[RPBE//r2SCAN+rVV10] solid ZrF4 [C2/c], etch reaction ZrF4(s) + 2 Hhfac(g) → ZrF2(hfac)2(g) + 2 HF(g) (remark: only r2SCAN+rVV10 has a lab check's verdict): overall reaction energy per atom removed = 0.80 eV
[r2SCAN+rVV10] P42/nmc tetragonal ZrO2, Sr on 3.12% of cation sites, compensating O vacancies on 1.56% of O sites, epitaxially strained to the (111) plane of the polar phase at 0% biaxial strain, in its own lowest-energy orientation, single Zr31SrO63 SQS: mean Born effective charge of Sr = 2.60 e, mean Born effective charge of Zr = 5.42 e, mean Born effective charge of O = -2.71 e
[ωB97M-V//ωB97X-D3(BJ)] gas-phase ligand-exchange reaction SiHCl3 + SiH3N(CH3)2 → SiCl3N(CH3)2 + SiH4 (remark: not checked against measurements; part of the path wasn't followed, so the barrier may be higher): activation enthalpy at 298 K (from separated reactants, singlet path) = 77.8 kJ/mol
[DFT (PBEsol)] the coincidence interface of W(001) with TiN(001), matched at 8:9 surface cells, rotated by 45°, TiN strained by -0.2% and -0.2% (remark: the same calculation in r2SCAN missed its lab check; an idealized interface; a lower structure may exist): work of adhesion = 2.65 J/m², work of separation (each face keeping its interfacial atoms) = 2.71 J/m²
[HSE06+D3(BJ)//r2SCAN+rVV10] isolated Zn adatom on single-layer MoS2 (remark: the same calculation in r2SCAN+rVV10 missed its lab check on metal adatoms): adsorption energy from the free atom (negative if bound) = -0.418 eV
[r2SCAN+rVV10] CaTiO3 in the perovskite structure with 6 La and 6 Al substituting for Ca and Ti, respectively, per 8 f.u., one quasi-random cell, stress-free, space group Amm2 (remark: not checked against measurements): mean bond length of Ti = 1.932 Å, shortest bond of Ti = 1.888 Å, effective coordination number of Ti = 5.9, largest displacement of Ti from its ideal site = 0.08 Å, largest displacement of O from its ideal site = 0.42 Å
[DFT (r2SCAN)] amorphous multicomponent oxide with In, Ga and Zn cations in a mole ratio of 5:1:6, O atom (bonded to 2 In and 1 Zn; to 3 In and 1 Zn without the defect; 3.11 Å from the defect) at interstitial H (charge +1; as a hydroxyl; nearest metals Zn at 2.5 Å, Zn at 2.6 Å, In at 2.7 Å, In at 3.0 Å and Zn at 3.3 Å) (remark: such values missed their lab check; a learned potential made the glass): quadrupole coupling C_Q of ¹⁷O = 4.46 MHz, field-gradient asymmetry η = 0.18
[r2SCAN+rVV10] bare Ge(100) slab with p(2×2) dimer buckling, O atom (bonded to H and C, and to Ge of the surface) of intact adsorbed EtOH, coverage 0.78 × 10¹⁴ cm⁻²: bond length O-H = 0.97 Å, bond length O-C = 1.46 Å, bond length O-Ge (to the surface) = 2.12 Å, height above the adsorbate-free surface's top heavy atom = 1.3 Å
[ωB97M-V//ωB97X-D3(BJ)] gas-phase dissociation Sb(OEt)3⁻ → Sb(OEt)2 + OEt⁻ (remark: not checked against measurements): dissociation energy at 0 K = 1.93 eV
[DFT (r2SCAN)] polar orthorhombic (Pca21) ZrO2 with Ce on 12.5% of the cation sites, (001) film at 0% biaxial strain, one quasi-random Zr28Ce4O64 cell, single domain, axis 1 the long one and 3 along the polarization as counted from fluorite (remark: not checked against measurements): elastic constant C44 = 79 GPa, elastic constant C55 = 72 GPa, elastic constant C66 = 105 GPa
[r2SCAN+rVV10] a shorted capacitor of tetragonal (P4mm) BaTiO3 (001) between Cr(001) electrodes, 17 cation planes thick, ending in BaO, bcc Cr strained to fit the film, abrupt single-domain model, polarity named as it started, planes counted from the interface that the polarization points away from (remark: not checked against measurements; the film lost most of its polarization as it relaxed): mean cation Bader charge in cation plane 7 = 1.56 e, mean cation Bader charge in cation plane 8 = 2.26 e, mean cation Bader charge in cation plane 9 = 1.55 e, mean cation Bader charge in cation plane 10 = 2.25 e, mean cation Bader charge in cation plane 11 = 1.55 e, mean cation Bader charge in cation plane 12 = 2.25 e
[ωB97X-D3(BJ)] gaseous MgH(OiPr), name: hydrido(isopropoxo)magnesium: zero-point energy = 2.814 eV
[DFT (r2SCAN)] amorphous In-Ga-Zn oxide (In:Ga:Zn = 4:1:1), O atom (bonded to 3 In and 1 Zn; 2.35 Å from the defect) at interstitial H (charge +1; as a hydroxyl; nearest metals In at 2.4 Å, In at 2.6 Å, In at 2.7 Å, Zn at 2.7 Å and In at 3.1 Å) (remark: such values missed their lab check; a learned potential made the glass): quadrupole coupling C_Q of ¹⁷O = 2.52 MHz, field-gradient asymmetry η = 0.54
[optB88-vdW//rev-vdW-DF2] reaction Ru(cymene)(chd)* → Ru(cyclo[CH2CHCHCHCHCH])(cymene)* + H* on Ru(0001) precovered with 10.1 H per nm², 1.59 nm² cell, chd: 1,3-cyclohexadiene, cymene: p-cymene (remark: the same calculation in rev-vdW-DF2 missed its lab check on clean surfaces' barriers; the search may have missed a lower arrangement of the layer; any barrier to entering the layer is left out): energy of the transition state relative to the gas-phase reactant = -0.78 eV
[r2SCAN with HSE06 band edges] dysprosium sesquioxide (Dy₂O₃) [Ia3̄], C replacing Dy, on the 24d site with 6 O neighbours at a mean 2.28 Å (remark: a charge may not be stable; such peaks were too low in GaN; this method missed its lab check on levels): emission peak if radiative (hole capture at charge -2) = 3.72 eV
[DFT (r2SCAN)] initially bare α-quartz SiO2(0001), closed by siloxane bridges, then modified (added HF: 0.7 per nm²), recoil ejection of F from the surface, kick along the outward normal to the F atom, which has 1 F-Si bond to the surface and is outermost, 1.44 nm² cell at 0 K: length of its F-Si bond to the surface (before the kick) = 1.57 Å, Bader charge of the kicked F (before the kick) = -0.83 e, mean Bader charge of the Si bonded to it (before the kick) = 3.25 e
[HISS] H interstitial in amorphous In-Ga-Zn-O (In:Ga:Zn = 2:3:1), independent structural model 3 with 174 atoms (remark: a learned potential made the glass; the activation energy is too high, to judge by measurements; the highest saddle's energy is only estimated): long-range migration barrier from the deepest site (charge +1) = 1.35 eV
[HSE06-D3//r2SCAN+rVV10] EtSH adsorbed on amorphous Al2O3 with 7.2 OH per nm², molecular adsorption, coverage 0.90 nm⁻² (remark: not checked against measurements; one small patch, and a learned potential made the glass; the surface is metastable, as it has a lower form): adsorption energy (negative if bound) = -0.89 eV
[HSE06-D3(BJ)//r2SCAN+rVV10 with a ωB97M-V cluster correction] hydrogen-terminated silicon (111) with one Si-H bond per top-layer atom, etch step (*Si)GeH3 + HF(g) + H2O(g) → *SiH + GeH3F(g) + H2O(g) (HF breaking the last Ge-Si back bond, with H2O as the proton's relay), cell area 1.15 nm² (remark: not checked against measurements): co-adsorption energy of both molecules before reaction (negative if bound) = -0.63 eV, reaction energy (from the separated reactants to the separated products) = 0.02 eV, reaction energy (from the separated reactants to the adsorbed products, before desorption) = -0.50 eV, desorption energy of both gaseous products = 0.52 eV
[r2SCAN+rVV10] bare TiN(100), tricarbonyl(trimethylenemethane)ruthenium adsorbed on a full inhibitor layer of butanal (bound by butanal → C4H7O* + ½ H2; 5.6 per nm²), less one molecule per cell,, 1.78 nm² cell (remark: not checked against measurements): molecular adsorption energy (negative if bound) = -0.58 eV
[RPBE//rev-vdW-DF2] RhH(PF3)4 adsorbed on Si-terminated MnP-type RhSi(011) (axes b < a < c) precovered with 5.1 I per nm², supercell area of 1.58 nm² (remark: the same calculation in rev-vdW-DF2 missed its lab check on clean surfaces; the search may have missed a lower arrangement of the layer): adsorption energy (negative if bound) = 0.24 eV, change in adsorption energy from the clean surface (positive if weaker) = -0.12 eV
[HSE06 + one-dimensional multiphonon theory] α-GaN, point defect Pd_Ga, spin state with total moment 3 μB for defect charge 0 and 2 μB for defect charge -1 (remark: from an extrapolated curve; depends on where the coupling is taken; such values missed their lab check badly, and real capture can be far faster): direct multiphonon capture cross-section at 300 K (electron capture at charge 0) = 3.8e-20 cm², direct multiphonon capture cross-section at 150 K (electron capture at charge 0) = 2.7e-20 cm², direct multiphonon capture cross-section at 450 K (electron capture at charge 0) = 6.9e-20 cm², direct multiphonon capture coefficient at 300 K (electron capture at charge 0) = 9.9e-13 cm³/s, activation energy of the capture cross-section near 300 K (electron capture at charge 0) = 0.03 eV
[HSE06+rVV10 on r2SCAN+rVV10 geometries] K single atom on pristine 1H-phase WSe2 monolayer, free-standing, adsorbed state, 81-atom supercell of the sheet (remark: the spin state depends on the k-mesh): highest filled level relative to the vacuum (on the atom's side) = -2.78 eV, lowest empty level relative to the vacuum (on the atom's side) = -2.54 eV
[LAK ΔSCF on r2SCAN geometries] TiN(001)/a-Al2O3/TiN(001) (+5.2 O/nm²), mean line of the regular O atoms 3 to 5.5 Å from the metal in the amorphous Al2O3 in a stack (remark: one small model of the interface; the stack has a lower, rebuilt form; the oxide's binding energies are probably too high): core-level O 1s binding energy (from the Fermi level, calibrated to one measured line) = 530.79 eV